Computed values

## lithium thallium fluoride LiTlF4 [I41/a]
r²SCAN results
average atomic basin volume of lithium from Bader analysis: 3.0 Å^3
average atomic basin volume of thallium from Bader analysis: 13.6 Å^3
average atomic basin volume of fluorine from Bader analysis: 13.5 Å^3

## thallium silver copper chloride Tl2AgCuCl6 [I4/mmm]
r2SCAN+U+rVV10 results
average atomic basin volume of thallium from Bader analysis: 30.1 Å^3
average atomic basin volume of silver from Bader analysis: 15.4 Å^3
average atomic basin volume of copper from Bader analysis: 10.2 Å^3
average atomic basin volume of chlorine from Bader analysis: 25.6 Å^3